Simulation summary

Formula; Symmetry; System; Theory; Remark; Result
elementary step CH3NC* + * → CH2NC* + H* on Mo(110); -; -; rev-vdW-DF2; -; "dTS(C-H), breaking bond 1.54 Å; imaginary frequency of the transition state (magnitude, rigid slab) 945 1/cm; net charge on the adsorbate at the saddle point (Bader partitioning) -1.31 e; E_ZPE(TS) − E_ZPE(IS) -0.16 eV"
TiSi2; Fddd; palladium-for-titanium substitution (Pd_Ti); optB86b-vdW on r²SCAN geometries; not checked against measurements; Pd impurity formation energy, referenced to bulk Pd and bulk Ti 1.54 eV
monoclinic (P21/c) ZrO2 with Ti on 9.38% of the cation sites; -; stress-free, one quasi-random Zr29Ti3O64 cell; PBEsol; not checked against measurements; calculated energy band gap (counting any defect levels) 3.00 eV
gas-phase dissociation EtCOOH⁺ → CH3CH2CO2⁺ (rearranged) + H; -; parent molecule: propionic acid; ωB97M-V//ωB97X-D3(BJ); not checked against measurements; energy change on dissociation at 0 K 1.36 eV